Simulation summary

According to r2SCAN with HSE06 band edges, a vacancy on the Mg sublattice in low clinoenstatite magnesium metasilicate (site 4e at 0.24 0.01 0.46, in the growth that favours it most) has a formation energy with Fermi level at valence band top (charge +3) of 4.01 eV, a formation energy with Fermi level at valence band top (charge -1) of 5.17 eV and a formation energy with Fermi level at valence band top (charge -2) of 8.04 eV.
At the r²SCAN level, the (100) surface plane of kyanite (Al₂SiO₅) (top layer O (out of AlO), then Al (out of AlO) and O) shows an outer atoms move out from slab middle (O) of 0.02 Å.
At the r2SCAN with HSE06 band edges level, O on P's site in BaP10 (space group Cmc21) (site 4a at 0 0.19 0.58, in the growth that favours it most) shows a formation energy with Fermi level in mid gap of 1.95 eV.
According to r²SCAN, the (112) surface plane of orthorhombic gallium orthovanadate (GaVO₄) (space group No. 63) (top layer 2 O, then O) has an outer atoms move out from slab middle (O) of 0.39 Å.